DFT results

## polar Pca2₁ phase of HfO2 with 6.25 cat.% Y and 6.25 cat.% Ta, (001) growth plane, -2% biaxial strain, disorder represented by a single quasi-random Hf28Y2Ta2O64 supercell
r2SCAN+rVV10 results
effective coordination number of yttrium: 6.8
average bond length lav of Y: 2.235 Å
effective coordination number of hafnium: 6.8
average bond length lav of Hf: 2.116 Å
effective coordination number of tantalum: 6.7
average bond length lav of Ta: 2.035 Å

## Y+Nb co-substituted HfO2 with the tetragonal P42/nmc structure (cation-site fractions: 3.12% Y, 3.12% Nb), fully relaxed Hf30YNbO64 supercell, one special quasi-random structure
r2SCAN+rVV10 results
effective coordination number of yttrium: 7.7
average bond length lav of Y: 2.295 Å
effective coordination number of hafnium: 6.6
average bond length lav of Hf: 2.138 Å
effective coordination number of niobium: 4.3
average bond length lav of Nb: 1.917 Å

## Y-doped polar orthorhombic ZrO2 (Pca2₁) with Y on 6.25% of cation sites and charge-compensating vacancies on 1.56% of O sites, epitaxially strained to the (001) plane of the polar phase at +1% biaxial strain, in its own lowest-energy orientation, single Zr30Y2O63 SQS
r2SCAN+rVV10 results
effective coordination number of yttrium: 6.4
average bond length lav of Y: 2.265 Å
effective coordination number of zirconium: 6.6
average bond length lav of Zr: 2.147 Å
effective coordination number of oxygen: 3.4
average bond length lav of O: 2.151 Å